DFT results

Crystal	Theory	Remark	Result
NbC/AlN/GaN heterostructure at −0.2% strain with 12 monolayers of AlN and In in atomic layer 2 of the channel	GGA-PBEsol	planes in order from the GaN	buckling of the flattest nitride plane 0.57 Å; depth of the 2DEG in the channel 3.61 Å
HfN on nitride planes Al·Al·Al·Al·Al·Al·Al·Al·Al·Al on GaN at −2% strain, Al in channel plane 6	PBE	planes in order from the GaN	buckling of the flattest nitride plane 0.60 Å; depth of the 2DEG in the channel 12.8 Å; subband energy separation 0.200 eV